Formula & Symmetry & Theory & ΔE$_{f}$ [eV per atom] \\
\hline
ZrBeB & P-6m2 & r2SCAN meta-GGA & -0.63 \\
KLuO$_{2}$ & R-3m & HSE06 hybrid DFT & -2.82 \\
KInSe$_{2}$ & R-3m & r2SCAN meta-GGA & -1.06 \\
Cs$_{2}$AgYBr$_{6}$ & Fm-3m & r²SCAN+rVV10 & -1.82 \\
LaCuZnP$_{2}$ & P3m1 & r2SCAN meta-GGA & -0.91 \\
ErPtSi & Pnma & r2SCAN meta-GGA & -1.31 \\
LiMgSb & F-43m & HSE06+D3 & -0.68 \\
YPd2Al & Fm-3m & r2SCAN meta-GGA & -0.86 \\